DFT results

PET-OMat-S (machine-learned potential) predicts that BaPdGa (P63/mmc) has a bulk modulus of 42 GPa.